Computed values

| compound | symmetry | system | theory | magnetic moment on the W atom [Bohr magnetons] |
|---|---|---|---|---|
| ruthenium | P63/mmc, #194 | W solute atom at the (0001) surface, unreconstructed, with the A step (close-packed, with a square microfacet), on the vicinal (01-19) surface with terraces 10.5 Å wide on average, between A and B steps in turn, one W per 8.1 Å of step, with W in place of a top-layer Ru atom in the terrace's middle | GGA-PBEsol | 0.0 |
| iridium | Fm-3m, #225 | W solute atom at the (111) surface, unreconstructed, with the B step (close-packed, with a triangular microfacet), on the vicinal (332) surface with terraces 12.5 Å wide, one W per 8.1 Å of step, with W as an adatom on the terrace, in an hcp hollow | RPBE on rescaled PBEsol geometries | 0.0 |